r2SCAN predicts that Pt2Te (space group P63/mmc) has a computed E_gap of 0.0 eV.
PBEsol gives the (1 1 0) facet of neodymium nitride (NdN) (space group Fm-3m) (8.8 Å film) a computed E_gap of 0.0 eV.
LDA predicts that the Mg8Bi (1 0 0) surface (space group I4/mmm) (14.6 Å film) has a computed E_gap of 0.0 eV.
r2SCAN predicts that NbCo8 (space group Immm) has a computed E_gap of 0.0 eV.